Computed values

Crystal	System	Functional	Remark	dTS(H–F) of the bond formed in the reaction [angstrom]	dTS(Mo–O) of the bond formed in the reaction [angstrom]	O–H separation at the saddle point for the bond that breaks [angstrom]	Mo–F separation at the saddle point for the bond that breaks [angstrom]	Lower bound on the saddle-point imaginary frequency [cm⁻¹]	Zero-point correction to the TS energy referenced to the separated reactants [eV]
methylated amorphous SiO2 (a model of SiOCH), with 2.8 Si-CH3 and 1.4 OH per nm²	reaction O-H* + MoOF4 → O-MoOF3* + HF, 1.45 nm² cell	r2SCAN+rVV10	one patch of a glass that a learned potential made; the slab may have a lower form	1.17	2.06	1.19	2.17	662	-0.07